DFT results

Compound  System  Functional  Remark  Isotropic hyperfine coupling constant of ⁶⁷Zn [MHz]  ⁶⁷Zn dipolar hyperfine coupling T (A∥ = a_iso + 2T) [MHz]
B4 ZnO  Li_Zn–Na_Zn pair, charge -1, spin 1/2, about C1 symmetry, nucleus: Zn with 4 O at 1.94 to 2.01 Å, 2.01 Å from the atom with the most spin  DD-PBE0 on HSE06 geometries  the isotropic part lacks core polarization  -17.7  2.11